Ta$_3$VO$_{10}$ (tantalum vanadium oxide) (No. 6) | HSE03 | theoretical E$_{gap}$ 2.75 eV
V$_2$Re$_2$S$_7$Te (No. 156) | PBE+D3(BJ) | mass per unit volume 6.657 g/cc | average nearest-neighbor distance ⟨d$_{NN}$⟩ 2.394 Å | unit-cell parameter a 3.173 Å | c-axis lattice parameter 23.64 Å | mean first-shell distance at the Re site 2.377 Å